We ran DFT (r2SCAN) on tetragonal AuCuPd4Ni2 (100) (space group #123) and found that its E_surf is 1.7 J/m².